Ti₂Pd₂SnGe [Pm]; r2SCAN; formation energy from the elements: -0.64 eV atom⁻¹
Cs4CaNp3O12 [Im-3m]; r2SCAN; formation energy from the elements: -2.84 eV atom⁻¹
TiOF [P2/m]; r2SCAN+U; formation energy from the elements: -3.33 eV atom⁻¹
Cs₃InBr₆ [P4₂/m]; r2SCAN+rVV10; formation energy from the elements: -1.70 eV atom⁻¹
Y₂In₃UTe₆ [C2/m]; r2SCAN+rVV10; formation energy from the elements: -1.01 eV atom⁻¹
Mg₄RhPt [C2/m]; r2SCAN; formation energy from the elements: -0.55 eV atom⁻¹
Hf3Rh2Pd [Cmmm]; r2SCAN; formation energy from the elements: -0.78 eV atom⁻¹
Sr₃Mg₄Ag₄ [Immm]; r2SCAN; formation energy from the elements: -0.22 eV atom⁻¹
Ca₃(BO₃)₂ [Pnnm]; r2SCAN; formation energy from the elements: -3.12 eV atom⁻¹; vs experiment: Ca3(BO3)2 (R-3c): formation enthalpy = -3420 kJ/mol (298 K)
Tl3UI7 [P1]; r2SCAN+U; formation energy from the elements: -0.87 eV atom⁻¹
Ca₄Pd₂Ag₅ [P2/m]; r2SCAN; formation energy from the elements: -0.38 eV atom⁻¹
Fr₂Cu₃SnF₁₂ [R3̄m]; r2SCAN+U; formation energy from the elements: -2.44 eV atom⁻¹
Ag₄Se₂F [Cmcm]; r2SCAN; formation energy from the elements: -0.41 eV atom⁻¹
Ti₃GaC [Pmmn]; r2SCAN; formation energy from the elements: -0.67 eV atom⁻¹
LaSc₂Au₃ [P4/mmm]; r2SCAN; formation energy from the elements: -0.84 eV atom⁻¹
SrCuInS₃ [P2₁/m]; r2SCAN; formation energy from the elements: -1.20 eV atom⁻¹
(NH₄)₂Ni(H₂P₂O₇)₂·2H₂O [P1̄]; r2SCAN+U+rVV10; formation energy from the elements: -1.49 eV atom⁻¹
InTiTaO6 [P-31c]; r2SCAN; formation energy from the elements: -2.82 eV atom⁻¹
Cs₂CaSnBr₆ [Fm3̄m]; r2SCAN+rVV10; formation energy from the elements: -1.78 eV atom⁻¹
Sc₃PtIn₂ [Cmmm]; r2SCAN; formation energy from the elements: -0.79 eV atom⁻¹
Cs2CoPd2Se4 [Fmmm]; r2SCAN+rVV10; formation energy from the elements: -0.79 eV atom⁻¹
MnNiAl₁₂ [Amm2]; r2SCAN; formation energy from the elements: -0.14 eV atom⁻¹
CeHgV2O8 [I-4m2]; r2SCAN; formation energy from the elements: -2.47 eV atom⁻¹
TiSbTe₄ [C2/m]; r2SCAN+rVV10; formation energy from the elements: -0.42 eV atom⁻¹